Calculated properties

Task: estimate the DFT (r2SCAN) result for O5SeSr2 [I4mm, tetragonal].
Answer: electron density of states mass 0.62 m_e, effective density of conduction states at 300 K 1.2e+19 per cm³, distance to the next conduction band 2.48 eV, hole mass 2.7 m_e, hole density of states mass 3.1 m_e and effective density of valence states at 300 K 1.4e+20 per cm³